At the HISS level, Mo substituting for W in WPt3 (space group P63/mmc) (1 in 6) shows a D(E) averaged from about 0.4 eV below to about 0.4 eV above E$_F$ of 0.417 states/eV per atom. According to HSE06+D3(BJ), Sb substituting for Mo in MoVS2Se2 (space group P-6m2) (1 in 4) has a largest local spin magnetic moment μ$_{spin}$ of 1.394 μ_B. According to r²SCAN, the (110) surface of SrCaSn (space group F-43m) (10.9 Å film) has a calculated band gap E$_g$ of 0.7 eV. At the SCAN level, W substituting for Al in YAlO3 (space group Pnma) (1 in 8) shows a total spin moment per cell of 3 μ_B. At the r²SCAN level, the (100) surface of CsCuF3 (space group P4/mbm) (9.7 Å film) shows an E$_{vac}$ − E$_{VBM}$ of 6.5 eV. According to r²SCAN, a Mo dopant on a Ta site (Mo_Ta) in TaCaNO₂ (space group I4/mcm) (sublattice concentration 1/8) has a unit cell dimension a of 5.469 angstrom, a unit cell dimension c of 8.120 angstrom, a mean distance between the dopant and its 6 nearest neighbours of 2.014 angstrom and a relative change in volume per atom of 0.029 %. According to r²SCAN, In$_3$GaAs$_3$Sb (space group No. 1) has a unit cell dimension a of 4.312 angstrom, a unit-cell edge length b of 7.491 angstrom and a unit cell dimension c of 7.516 angstrom. According to r2SCAN+D3(BJ), an atomically thin sheet of Sn$_3$S$_3$Se$_2$Te (space group No. 8) (2 layers thick) (remark: doubtful) has an E$_{vac}$ − E$_{VBM}$ of 5.9 eV. At the LDA level, AuCu$_2$In$_4$ (space group No. 12) shows a wavenumber of the lowest-lying optical phonon at the Brillouin zone centre (negative if imaginary) of 69.84 cm-1. According to r²SCAN, Ra$_2$GeO$_4$ (100) (space group No. 139) (t$_{film}$ = 10.1 Å) has a calculated band gap E$_g$ of 1.4 eV. At the optB88-vdW level, Ba$_2$As (100) (space group No. 139) (t$_{film}$ = 7.4 Å) shows a vacuum work function of 2.7 eV. According to vdW-DF2, zinc on the gallium site in Ba$_2$InGaO$_5$ (space group No. 46) (substituted fraction x = 1/4) (remark: doubtful: it includes the strain energy of another functional's geometry) has a substitutional energy of 2.3 eV.